Q: What does rev-vdW-DF2 give for the Fe<sub>W</sub> defect in MoSe<sub>3</sub>TeW [P3m1, trigonal] (sublattice concentration 1/4)?
A: The net magnetic moment of the simulation cell (spin only) is 2.001 μB and the maximum local spin moment is 1.859 μB.

Task: estimate the r2SCAN+D3(BJ) result for AlInTe<sub>2</sub> [P-6m2, hexagonal].
Answer: c<sub>33</sub> 28.63 GPa, c<sub>44</sub> 7.97 GPa and Poisson's ratio (Hill) 0.248

Task: estimate the GGA-PBEsol result for a (110)-oriented Al<sub>2</sub>CoRu surface [P4/mmm, tetragonal] (film 10.3 angstroms in thickness).
Answer: surface formation energy 2.46 J m⁻²

Q: What does r2SCAN+rVV10 give for a neutral Ag interstitial in hcp Ag [P63/mmc] (36-atom cell) (remark: doubtful: the k-mesh, or the interpolation on it, may be too coarse)?
A: The DOS near E<sub>F</sub> (about ±0.4 eV) is 0.246 states/eV per atom.

Task: estimate the LDA result for a two-dimensional crystal of BiSb<sub>3</sub>Sn<sub>2</sub>Te<sub>8</sub> [Pm, monoclinic] (2L).
Answer: hole effective mass (harmonic mean over directions) 0.255 m0

Task: estimate the GGA-PBEsol result for the (100) surface of AuCuBi [P4/nmm] (6.3 Å film).
Answer: surface formation energy 0.85 J m⁻²

Q: What does GGA-PBE give for the neutral V<sub>C</sub> defect in CNZr<sub>3</sub> [R3c, rhombohedral] (relative to the pure elements, supercell of 30 atoms) (remark: doubtful: it includes the strain energy of another functional's geometry)?
A: The E<sub>f</sub> is 1.69 eV.

Task: estimate the PW91 result for NiAs<sub>2</sub> (nickel diarsenide) [Fm-3m, cubic] (remark: doubtful: it includes the strain energy of another functional's geometry).
Answer: ΔH<sub>f</sub> -0.03 eV per atom

Task: estimate the LDA result for a two-dimensional crystal of alpha-tin monoxide (number of layers: 1) (remark: doubtful: it includes the strain energy of another functional's geometry).
Answer: ΔH<sub>f</sub> -1.38 eV per atom

Q: What does GGA-PBEsol give for Sr6Ca3La5 [Pm]?
A: The theoretical density is 3.783 g/cm³, the average distance from each atom to its closest neighbor is 3.718 Å, the length of lattice vector a is 6.825 Å, the b lattice parameter is 3.835 Å, the c-axis length is 22.54 Å and the angle β between the conventional lattice vectors a and c is 93.77 deg.

Task: estimate the GGA-PBEsol result for a (001)-oriented MnP-type iridium monosilicide surface (film 12.5 angstroms in thickness).
Answer: surface formation energy 2.49 J m⁻²

Q: What does GGA-PBE give for a (100) slab of Pb3SSeTe [I4mm] (8.7 Å thick film)?
A: The electron affinity (EA) is 3.85 eV.

Q: What does LDA give for the (101) surface plane of TlInSe<sub>2</sub> (thallium indium diselenide) [I4/mcm, tetragonal] (film 5.1 angstroms in thickness)?
A: The surface formation energy is 0.31 J m⁻².

Task: estimate the r²SCAN result for the (110) surface of Fe3CoB2 [Fmm2] (5.4 Å film).
Answer: work function φ 4.08 eV

Q: What does r²SCAN give for the Ta<sub>Hf</sub> defect in CHfZr [Pmn2<sub>1</sub>, orthorhombic] (sublattice concentration 1/8)?
A: The DOS near E<sub>F</sub> (about ±0.4 eV) is 0.544 states/eV per atom.

Q: What does BLYP give for a (010)-oriented As<sub>2</sub>Ga<sub>3</sub>Sb surface [Cc, monoclinic] (film 3.6 angstroms in thickness)?
A: The ionization potential (IP) is 4.71 eV.

Task: estimate the r²SCAN result for a (10-10)-oriented PtSeTe surface [P-3m1, trigonal] (film 17.0 angstroms in thickness).
Answer: DOS near E<sub>F</sub> (about ±0.2 eV) 0.400 states/eV per atom

Task: estimate the GGA-PBEsol result for Al<sub>2</sub>Ga<sub>2</sub>InSb<sub>5</sub> [R3m, rhombohedral].
Answer: lowest zone-centre optic mode frequency (negative when imaginary) 28.83 cm-1

Q: What does HSE06@PBE give for the (100) surface of Ga3Al2As5 [Imm2] (6.1 Å film)?
A: The theoretical E<sub>g</sub> is 0.92 eV.
When Al0.40Ga0.60As (alloy, F-43m) is measured, the band gap is 1.92 eV (film, 296 K, band-edge photoluminescence peak energy, composition by AES).

Task: estimate the LDA result for a (100)-oriented S<sub>4</sub>TeZn<sub>5</sub> surface [I-4m2, tetragonal] (film 7.7 angstroms in thickness).
Answer: surface formation energy 0.54 J m⁻²

Q: What does GGA-PBEsol give for a neutral Si vacancy (site 1 of 2) in Ge3Si3N8 [C2] (28-atom cell)?
A: The net magnetic moment of the simulation cell (spin only) is 4.001 μB.

Q: What does GGA-PBE give for Y substituting for Li in Li [Im-3m] (1 in 54)?
A: The energy of substitution is 0.70 eV.

Q: What does LDA give for the neutral V<sub>O</sub> defect in WO<sub>3</sub> (tungsten trioxide) [Pm-3m, cubic] (in the tungsten-rich limit, using a cell of 32 atoms)?
A: The E<sub>f</sub> is 0.61 eV.

Q: What does GGA-PBEsol give for KBiO<sub>3</sub> (potassium bismuthate) [R-3c, rhombohedral]?
A: The V/N is 14.7 A^3/atom.